We ran MS1 on Mg substituting for Li (site 1 of 2) in Li2PbF6 (R3) (1 in 8) (remark: doubtful: it includes the strain energy of another functional's geometry) and found that its substitutional energy is -2.15 eV.

We ran HSE06 on a neutral Cu vacancy (site 3 of 4) in Au5Cu7 (C2/m) (36-atom cell, Cu-rich) (remark: doubtful: it includes the strain energy of another functional's geometry) and found that its energy of formation is 0.90 eV.

We ran r²SCAN on a neutral vacancy on the In sublattice (next to 10 Ag and 2 Sb) in Ag10In3SnSb2 (Pm, #6) (periodic cell with 32 atoms) and found that its density of electronic states g(E) within roughly 0.4 eV on either side of the Fermi level is 0.311 states/eV per atom.

We ran r²SCAN on the (001) face of TlCO2H (Pnna, #52) (11.7 Å thick layer) and found that its surface formation energy is 0.26 J/m2.

When the (110) face of Ti3Cu2 (I4/mmm, #139) (8.7 Å thick layer) is calculated with PET-MAD-S 1.6 (machine-learned potential), the surface formation energy is 1.97 J/m2.

When CrW5Os2S8 (P1, #1) is calculated with r2SCAN+rVV10, the density of electronic states g(E) within roughly 0.4 eV on either side of the Fermi level is 0.405 states/eV per atom.

When the (001) surface of LiBeN (P21/c) (9.4 Å film) is calculated with HSE06, the electron affinity is 3.06 eV.

We ran PET-OMAD-S (machine-learned potential) on Ba4SrZn5 (P4/mmm) and found that its arithmetic mean of the Voigt and Reuss shear moduli is 17.11 GPa, its E_VRH is 41.65 GPa, its C11 is 43.75 GPa, its C12 is 15.23 GPa, its C13 is 14.68 GPa and its C33 is 44.08 GPa.

We ran r²SCAN on neutral antisite P on the Sb sublattice (site 1 of 2) in In7P5Sb2 (P1, #1) (supercell size: 28 atoms, reference: pure elements) and found that its energy of formation is -0.32 eV.

We ran r²SCAN on a Li atom occupying a Mg lattice site (site 1 of 3) in ordered Mg0.75Zn0.25O (Cm, #8) (substitution level 1/12) and found that its net spin magnetization integrated over the cell is 1 μ_B and its maximum local spin moment is 0.164 μ_B.

We ran HSEsol on the (001) face of celestine (strontium sulfate) (10.3 Å thick layer) and found that its computed Eg^dir is 6.875 eV.

When Ba2Ag2S2Se (C2/m) is calculated with rMS-RPBEl (remark: doubtful), the orientationally averaged effective hole mass (harmonic average) is 0.627 m₀.

When a Li atom occupying a Cu lattice site in AgCuIn4 (Cccm, #66) (substitution level 1/6) is calculated with r²SCAN, the substitutional energy is -0.57 eV.

When the (11-20) face of InAuCuBi (P3m1, #156) (6.5 Å thick layer) is calculated with HSE06, the computed band-gap energy is 0.00 eV.

We ran GGA-PBEsol on NbMoAl6 (C2/m, #12) and found that its density of electronic states g(E) within roughly 0.4 eV on either side of the Fermi level is 0.330 states/eV per atom, its degree of spin polarisation around EF is 11.46 % and its maximum local spin moment is 0.373 μ_B.

When the (10-10) face of CeAgPb (P63mc, #186) (8.4 Å thick layer) is calculated with r²SCAN, the computed band-gap energy is 0.00 eV.

We ran HSEsol on the (100) surface of MgSO4 (I-4) (5.2 Å film) and found that its E_vac − E_VBM is 9.50 eV.

When Ta3NbCo4P4 (Pm, #6) is calculated with r²SCAN, the formation energy from the elements is -0.82 eV/atom.

When cesium hexabromotungstate(IV) (Fm-3m, #225) is calculated with HSE03, the computed band-gap energy is 0.00 eV.

When the (010) surface of ZrTaC2 (C2/m) (4.8 Å film) is calculated with r²SCAN, the surface formation energy is 3.59 J/m2.

When Mg4La2AuAg (Amm2, #38) is calculated with r²SCAN, the formation energy from the elements is -0.39 eV/atom.

When TiWSi (Pnma, #62) is calculated with HSE06, the density of electronic states g(E) within roughly 0.4 eV on either side of the Fermi level is 0.344 states/eV per atom.

We ran GGA-PBEsol on a slab model of the (110) surface of CrAl (approximately 11 Å thick, with In on the outermost Al sites) (remark: doubtful) and found that its net spin moment is 0.21 μB/atom.

We ran TM on ReMo2WB8 (Pm, #6) (remark: doubtful: it includes the strain energy of another functional's geometry) and found that its ΔE_mix vs. R3m MoWB4 and R3m ReMoB4 is -5.801 meV atom⁻¹.

When paramontroseite vanadium dioxide is calculated with LAK, the density of electronic states g(E) within roughly 0.4 eV on either side of the Fermi level is 0.369 states/eV per atom, the degree of spin polarisation around EF is 99.98 % and the maximum local spin moment is 1.103 μ_B.

When a Ni atom occupying a Zr lattice site in zirconium diboride (P-3m1, #164) (substitution level 1/18) is calculated with GAM, the density of electronic states g(E) within roughly 0.4 eV on either side of the Fermi level is 0.166 states/eV per atom.

We ran SevenNet-l3i5 (machine-learned potential) on Mn2Co3Ge (Cmmm, #65) and found that its atomic volume is 11.7 Å³ per atom.

We ran r²SCAN on SrSnGeO5 (C2/c, #15) and found that its unit-cell parameter a is 6.917 Å, its b-axis lattice constant is 9.322 Å and its c lattice constant is 7.319 Å.

We ran GGA-PBEsol on a neutral vacancy on the N sublattice (site 3 of 3) in In4N3P (P3m1, #156) (periodic cell with 32 atoms) and found that its density of electronic states g(E) within roughly 0.4 eV on either side of the Fermi level is 0.152 states/eV per atom.

When a Bi atom occupying a Sn lattice site (site 6 of 6) in Si7GeSn6 (Imm2, #44) (substitution level 1/12) is calculated with r²SCAN, the unit-cell parameter a is 4.238 Å, the b-axis lattice constant is 4.213 Å, the c lattice constant is 41.59 Å, the doped-site bond distance d_avg, averaged over the 4 nearest neighbours is 2.707 Å and the change in average atomic volume is 1.066 %.

We ran PET-OMAD-S (machine-learned potential) on the (110) face of Ga2GeSe (I-42d, #122) (4.0 Å thick layer) and found that its surface formation energy is 0.53 J/m2.

When HfAuAl (P-62m, #189) is calculated with GGA-PBEsol, the C33 is 215.6 GPa, the C44 is 94.87 GPa, the Poisson's ratio (Hill) is 0.300, the longitudinal acoustic velocity (polycrystalline average) is 4.447 km s⁻¹, the transverse sound velocity vt of the polycrystalline aggregate is 2.378 km s⁻¹ and the elastic-constant Debye temperature TD is 302.2 K.